Relaxed structures from a DFT study of a free-standing (101) film of 5 cation layers cut from tetragonal (P42/nmc) Hf0.5Zr0.5O2; indexed on a 3.6 × 3.6 × 5.2 Å cell, Hf and Zr in alternate planes, with 4 HF taken up on each face per 45 Å² cell

They can include metastable forms, forms that only their symmetry keeps from distorting, and reference structures, such as a clean host or a free molecule. Many lattices were held, and may come from another functional. Learned potentials proposed many of the starting structures, and made any amorphous part.

A film (8 F, 8 H, 10 Hf, 40 O and 10 Zr atoms), relaxed in r2SCAN+rVV10:
76
Lattice="7.1594 0 0 3.5797 6.2971 0 0 0 30.7" pbc="T T F"
F 5.051 1.551 7.005
H 3.793 3.253 6.998
H 2.295 3.596 7.085
O 3.178 3.982 7.2
H 0.137 0.208 7.322
H 7.295 6.085 7.5
F 2.411 1.31 7.669
F 7.338 2.829 7.844
O 7.152 0.195 8.277
O 7.751 5.749 8.286
Zr 5.351 1.308 8.932
O 5.083 3.427 8.955
Zr 1.521 1.47 9.441
Hf 6.942 4.191 9.411
Hf 3.481 4.63 9.448
O 9.008 3.487 9.533
F 3.621 1.528 10.105
O 5.363 5.755 10.076
O 6.87 2.11 10.174
O 9.324 6.009 10.351
O 3.806 4.12 11.401
O 7.166 4.384 11.41
O 1.698 1.603 11.697
O 5.297 1.611 12.198
Zr 5.316 5.586 12.248
Hf 7.078 2.519 12.42
Zr 8.866 5.739 12.365
Hf 3.448 2.399 12.474
O 7.173 0.059 12.994
O 3.441 0.188 12.968
O 8.967 3.773 13.21
O 5.561 3.869 13.338
O 3.579 2.348 14.472
O 7.252 2.274 14.453
O 8.888 5.932 14.718
O 5.34 5.92 14.907
Hf 7.101 0.435 15.341
Zr 8.917 3.615 15.319
Hf 3.534 0.466 15.424
Zr 5.353 3.671 15.371
O 3.53 4.487 15.95
O 7.164 4.464 15.963
O 5.372 1.756 16.221
O 1.874 1.791 16.278
O 7.163 0.317 17.401
O 3.609 0.284 17.454
O 5.338 3.924 17.702
O 8.95 3.926 17.763
Zr 1.785 1.618 18.325
Zr 5.367 1.615 18.284
Hf 3.563 4.772 18.275
Hf 7.137 4.7 18.393
O 7.144 2.5 18.758
O 3.592 2.471 18.949
O 5.373 6.018 19.2
O 8.969 6.028 19.2
O 3.561 4.623 20.389
O 7.119 4.487 20.475
O 5.448 1.923 20.692
O 1.724 1.96 20.667
F 3.607 0.537 21.106
Hf 3.581 2.719 21.222
Zr 9.098 5.891 21.219
Zr 5.305 5.836 21.281
Hf 7.17 2.675 21.481
O 7.19 0.466 21.842
O 5.128 3.941 22.225
O 8.999 4.01 22.246
F 3.469 2.216 23.118
F 6.048 6.077 23.132
H 5.245 3.927 23.182
H 9.067 3.968 23.208
O 5.048 0.157 23.387
F 6.992 2.595 23.427
H 4.09 0.327 23.537
H 5.539 0.932 23.702

A film (8 F, 8 H, 10 Hf, 40 O and 10 Zr atoms), relaxed in r2SCAN+rVV10:
76
Lattice="7.1594 0 0 3.5797 6.2971 0 0 0 30.6" pbc="T T F"
H 7.315 3.203 6.993
F 1.615 1.555 7.244
H 5.858 3.792 7.165
O 6.815 3.965 7.323
H 3.674 0.118 7.457
H 7.066 0.159 7.492
F 5.286 1.863 7.511
F 4.202 4.271 7.54
O 3.619 0.086 8.42
O 6.957 0.154 8.45
O 8.97 3.676 8.846
Zr 1.791 1.457 9.202
Zr 5.362 1.401 9.423
Hf 3.511 4.577 9.393
F 5.396 3.615 9.534
Hf 7.299 4.537 9.455
O 3.527 2.187 9.991
O 7.217 2.221 9.987
O 5.325 5.914 10.19
O 8.92 5.789 10.264
O 3.571 4.383 11.462
O 7.164 4.387 11.471
O 5.374 1.664 11.729
O 1.786 1.65 11.863
Hf 3.578 2.509 12.345
Zr 5.359 5.704 12.279
Hf 7.159 2.505 12.354
Zr 8.944 5.652 12.399
O 3.584 0.218 12.933
O 7.145 0.226 12.949
O 5.373 3.802 13.204
O 8.94 3.791 13.241
O 3.587 2.343 14.397
O 7.15 2.348 14.409
O 5.364 5.937 14.702
O 8.946 5.94 14.701
Hf 3.569 0.48 15.313
Hf 7.162 0.484 15.279
Zr 5.37 3.643 15.258
Zr 8.938 3.63 15.309
O 3.576 4.497 15.885
O 7.153 4.497 15.88
O 1.802 1.752 16.171
O 5.354 1.761 16.162
O 7.158 0.315 17.338
O 3.58 0.3 17.364
O 5.352 3.909 17.645
O 8.957 3.921 17.641
Zr 1.789 1.596 18.245
Zr 5.371 1.619 18.213
Hf 3.578 4.761 18.183
Hf 7.144 4.711 18.298
O 7.16 2.498 18.684
O 3.581 2.471 18.863
O 5.373 6.007 19.118
O 8.947 6.012 19.106
O 3.556 4.616 20.298
O 7.123 4.485 20.389
O 1.725 1.941 20.58
O 5.442 1.917 20.591
F 3.605 0.53 21.026
Hf 3.577 2.712 21.136
Zr 9.089 5.872 21.126
Zr 5.298 5.831 21.2
Hf 7.168 2.667 21.373
O 7.18 0.456 21.746
O 5.123 3.933 22.133
O 9.005 3.992 22.153
F 3.476 2.204 23.032
H 5.249 3.908 23.089
H 9.064 3.949 23.116
F 6.039 6.069 23.052
O 5.043 0.135 23.296
F 6.991 2.59 23.32
H 4.085 0.305 23.447
H 5.532 0.911 23.607

A film (8 F, 8 H, 10 Hf, 40 O and 10 Zr atoms), relaxed in r2SCAN+rVV10:
76
Lattice="7.1594 0 0 3.5797 6.2971 0 0 0 31.4" pbc="T T F"
H 7.49 4.213 6.99
H 4.386 3.489 7.225
H 2.952 2.814 7.372
H 6.554 3.093 7.549
O 6.716 4.066 7.546
F 1.831 1.592 7.552
O 3.508 3.593 7.609
F 5.86 1.628 7.95
F 3.708 0.124 8.733
F 3.986 5.973 8.795
O 8.707 3.525 9.333
Zr 1.659 1.365 9.531
O 5.337 3.598 9.695
Hf 3.359 4.289 9.806
Hf 7.054 4.624 9.824
Zr 5.251 1.461 9.864
O 3.384 2.179 10.346
O 7.151 1.768 10.527
O 8.977 5.773 10.531
O 5.728 6.014 10.718
O 7.275 4.225 11.808
O 3.599 4.372 11.809
O 5.244 1.631 12.118
O 1.768 1.629 12.455
Zr 8.913 5.617 12.686
Zr 5.347 5.716 12.737
Hf 7.069 2.41 12.753
Hf 3.514 2.531 12.83
O 7.081 0.193 13.327
O 3.597 0.109 13.383
O 5.379 3.78 13.604
O 9.067 3.846 13.679
O 3.613 2.303 14.837
O 7.162 2.336 14.808
O 5.351 5.94 15.102
O 8.936 5.935 15.193
Hf 3.563 0.448 15.749
Hf 7.142 0.469 15.725
Zr 5.37 3.644 15.681
Zr 8.957 3.653 15.721
O 3.593 4.489 16.267
O 7.154 4.481 16.326
O 1.797 1.76 16.602
O 5.37 1.781 16.602
O 3.563 0.302 17.812
O 7.12 0.277 17.767
O 9.008 3.938 18.096
O 5.344 3.974 18.093
Zr 5.419 1.607 18.625
Zr 1.835 1.657 18.658
Hf 7.173 4.696 18.705
Hf 3.597 4.781 18.743
O 7.183 2.508 19.013
O 3.651 2.472 19.315
O 8.939 6.029 19.598
O 5.267 6.118 19.613
O 6.919 4.441 20.729
O 3.524 4.589 20.865
O 1.785 2.21 20.996
O 5.539 1.957 21.056
Hf 3.688 2.65 21.555
Zr 5.459 5.853 21.615
Zr 9.112 6.045 21.627
O 3.622 0.527 21.781
Hf 7.249 2.738 21.881
O 7.315 0.554 22.087
F 5.284 4.001 22.646
F 8.551 4.326 22.681
F 3.24 2.536 23.493
F 7.084 2.481 23.839
O 2.15 0.197 23.913
O 5.427 0.444 23.877
H 2.439 1.141 23.888
H 5.959 1.25 24.066
H 4.555 0.557 24.27
H 1.324 0.193 24.41

A film (8 F, 8 H, 10 Hf, 40 O and 10 Zr atoms), relaxed in r2SCAN+rVV10:
76
Lattice="7.1594 0 0 3.5797 6.2971 0 0 0 31.6" pbc="T T F"
H 7.479 4.213 7.008
H 4.447 3.509 7.232
H 3.039 2.767 7.38
F 1.908 1.531 7.566
H 6.606 3.051 7.58
O 3.568 3.56 7.626
O 6.723 4.03 7.576
F 5.966 1.559 8.003
F 3.773 0.052 8.757
F 4.087 5.891 8.833
O 8.739 3.464 9.335
Zr 1.704 1.309 9.542
O 5.399 3.54 9.753
Hf 3.4 4.216 9.829
Zr 5.297 1.404 9.894
Hf 7.112 4.568 9.871
O 3.425 2.127 10.312
O 9.04 5.712 10.55
O 7.206 1.691 10.578
O 5.821 5.981 10.779
O 3.665 4.301 11.826
O 7.399 4.147 11.854
O 5.237 1.564 12.144
O 1.853 1.63 12.537
Zr 8.945 5.578 12.705
Hf 7.09 2.319 12.775
Zr 5.365 5.683 12.767
Hf 3.581 2.529 12.931
O 7.115 0.177 13.215
O 3.622 0.009 13.499
O 5.444 3.732 13.642
O 9.274 3.894 13.803
O 7.324 2.26 14.808
O 3.754 2.26 14.958
O 5.273 5.902 15.143
O 9.031 6.037 15.282
Hf 3.538 0.342 15.731
Zr 5.353 3.667 15.743
Zr 8.956 3.617 15.784
Hf 7.174 0.525 15.92
O 7.176 4.504 16.102
O 3.572 4.457 16.48
O 1.869 1.712 16.705
O 5.727 1.935 16.788
O 3.886 0.206 17.76
O 7.272 0.317 18.011
O 5.463 4.209 18.133
O 8.838 3.925 18.159
Zr 5.364 1.553 18.725
Hf 3.553 4.652 18.737
Zr 1.724 1.741 18.774
O 3.62 2.521 18.943
Hf 7.168 4.855 18.939
O 7.07 2.561 19.458
O 9.027 5.987 19.749
O 2.183 0.019 19.8
O 4.052 4.423 20.745
O 1.871 2.458 21.026
O 7.258 4.661 21.082
O 5.209 1.954 21.157
Hf 7.097 2.672 21.64
Zr 5.34 5.827 21.728
O 7.204 0.578 21.802
Zr 8.787 6.149 21.77
Hf 3.542 2.809 22.021
O 3.409 0.651 22.271
F 5.517 3.954 22.79
F 9.585 4.505 22.789
F 7.728 2.583 23.536
O 1.374 0.132 24.03
O 5.399 0.593 23.966
H 1.237 1.108 23.98
F 3.69 2.558 23.994
H 4.835 1.37 24.197
H 6.268 0.679 24.374
H 2.146 0.005 24.592
